Simulation summary

Calculations on NaLi2Se9 (Imm2) with MACE-MPA-0 (machine-learned potential) yield a V/N of 25.9 Å³ per atom.
With DFT (r2SCAN), we obtain for KLi3AgNBr2 (R3m) a V/N of 20.1 Å³ per atom.
With optB86b-vdW, we obtain for W6RuCo (Pm-3) a V/N of 14.9 Å³ per atom.
With SevenNet-l3i5 (machine-learned potential), we obtain for Er2BiTe (R-3m) a V/N of 29.9 Å³ per atom.
Calculations on RbK2NaCl4 (P2/m) with DFT (LDA) yield a V/N of 27.5 Å³ per atom.
With MACE-MPA-0+D3(BJ) (machine-learned potential), we obtain for MgCd2HgSeTe3 (Cm) a V/N of 33.1 Å³ per atom.
With DFT-PBEsol, we obtain for NaLi2SbBr6 (R-3) a V/N of 28.2 Å³ per atom.
Calculations on Mg3Hf2TiIr3Ga3 (Imm2) (+3.6% biaxial strain in the (001) plane) with PET-OMAD-S (machine-learned potential) yield a V/N of 16.0 Å³ per atom.